{"compound": "Ta2Nb2Co4Si3Ge", "space_group": "#121", "method": "GGA-PBEsol", "mean electron effective mass [m_e]": 0.23}